Crystal	Symmetry	Case	Method	Net spin on all the In atoms [electrons]	Net spin on all the O atoms [electrons]	Net spin on all the Ru atoms [electrons]
bixbyite In2O3	Ia-3	Ru on In's site, charge +1, spin 1, on the In site with 6 O at a mean 2.18 Å, about Ci symmetry	DD-PBE0 on HSE06 geometries	0.04	0.34	1.62